First-principles data

crystal	case	functional	remark	NQCC C_Q for ¹⁷O [MHz]	quadrupolar asymmetry parameter η_Q
InGaZnO4 (amorphous, low density, 5.24 g/cm³)	O atom (bonded to 2 In and 1 Zn; 3.64 Å from the defect) at interstitial H (charge -1; as a hydroxyl; nearest metals Ga at 2.4 Å, Zn at 2.5 Å, Ga at 3.1 Å, Ga at 3.6 Å and Zn at 3.6 Å)	DFT (r2SCAN)	such values missed their lab check; a learned potential made the glass; it may ionize in a larger cell; metals trap two of the electrons, and in HSE06 such forms are almost never as stable as charge +1; includes a lasting rearrangement of the glass	4.66	0.70